1. amorphous InGaZnO4 of low density (4.75 g/cm³), Ga atom (bonded to 4 O; 3.62 Å from the defect) at an O vacancy (charge +2; the missing O was bonded to 2 In and 2 Zn; nearest metals Zn at 1.9 Å, Zn at 2.3 Å, In at 2.3 Å, In at 3.0 Å and Zn at 3.3 Å): LAK on r²SCAN geometries (remark: such values missed their lab check; a learned potential made the glass; the structure isn't a minimum in HSE06; includes a lasting rearrangement of the glass) ⁷¹Ga NMR quadrupolar coupling parameter C_Q 27.1 MHz